Calculated properties

At the r2SCAN+rVV10 level, ZnAu$_{2}$Ba$_{6}$ (space group Fmmm) shows a volume of 41.1 Å³ per atom.
According to r2SCAN+rVV10, CsOH (space group P2$_{1}$/m) has a volume of 19.1 Å³ per atom.
At the r2SCAN level, Ti$_{3}$HfBa$_{4}$O$_{12}$ (space group I4mm) shows a volume of 13.3 Å³ per atom.
At the r2SCAN level, a random solid solution of Cu$_{2}$ZrIn$_{0.5}$Al$_{0.5}$ (space group Fm$\bar{3}$m) shows a volume of 15.6 Å³ per atom.